Computed values

| Formula | Symmetry | Case | Theory | Theoretical band gap [eV] |
|---|---|---|---|---|
| Ga3NPAs(100) surface | #44 | 5.5 Å thin film | DFT-HSE06 | 0.63 |
| Rb2YScS4(11-20) surface | #164 | 9.8 Å thin film | BEEF-vdW | 1.85 |
| CsClF6(11-20) surface | #166 | 11.4 Å thin film | DFT-PBEsol | 3.11 |
| AlInV2O8 | C2/m | - | GW (G0W0@HSE06) | 5.65 |
| GaAlNAs(110) surface | #17 | 3.6 Å thin film | r2SCAN+rVV10 | 2.61 |
| SnGeSe3 | #162 | 2D sheet, 2L | vdW-DF3-opt2 | 0.00 |
| NiPt7Al4 | #6 | - | DFT-r2SCAN | 0.00 |
| Mn2Fe2Ni | Cm | - | DFT-r2SCAN | 0.00 |
| Sc4CoCu3 | P4/mmm | (110) surface, 11.2 Å film | HISS | 0.00 |
| MgHg4Te5(010) surface | #160 | 9.2 Å thin film | DFT-r2SCAN | 1.22 |
| Ca4AgCuN2 | #38 | - | DFT-PBEsol | 0.00 |
| Cd2Hg2ZnTe5(100) surface | #119 | 6.8 Å thin film | DFT-HSE06 | 1.64 |